Simulation summary

compound; space group; theory; volume [Å³ per atom]
Sn2ZrPbO8; Cmm2, orthorhombic; SevenNet-0+D3(BJ) (machine-learned potential); 13.0
KNaBaSnO4; P-1; PBE+D3(BJ); 16.7